DFT results

transition-state theory on HSE06-D3(BJ)//r²SCAN+rVV10 gives the reaction N-Zr(C5H5)(NMe2)2* + N2H4 → N-Zr(C5H5)(NMe2)(NHNH2)* + HNMe2 (co-reactant's ligand exchange; following N-H* + ZrCp(NMe2)3 → N-Zr(C5H5)(NMe2)2* + HNMe2; the grafted Zr is bonded to one NH of the surface) on β-Si3N4(0001) with 6.0 NH2 and 6.0 NH per nm² (1.50 nm² cell) (remark: r2SCAN+rVV10 missed its lab check on barriers) a log10 of the first-order rate constant in s⁻¹ for barrier crossing from the adsorbed state at 300 °C of 4.7 and a log10 of the first-order rate constant in s⁻¹ for barrier crossing from the adsorbed state at 400 °C of 5.8.
transition-state theory on r²SCAN+rVV10 gives the reaction AsH2C(CH3)3(g) + Cl* → AsHC(CH3)3* + HCl(g) (exchange with a surface group; the molecule's H atom bonds to the surface group's Cl atom, and the rest of the molecule stays on the surface) at a surface Ga atom on GaAs(111)A-2×2, otherwise clean (a neighbouring As bears H, 1.66 nm² cell) (remark: not checked against measurements; the barrier may be largely the molecule's release from another site; the products lie above the transition state) a log₁₀ of the first-order rate constant for reaction from the adsorbed state, in s⁻¹, at 400 °C of 1.1, a log₁₀ of the first-order rate constant for reaction from the adsorbed state, in s⁻¹, at 550 °C of 3.3 and a log₁₀ of the first-order rate constant for reaction from the adsorbed state, in s⁻¹, at 700 °C of 4.8.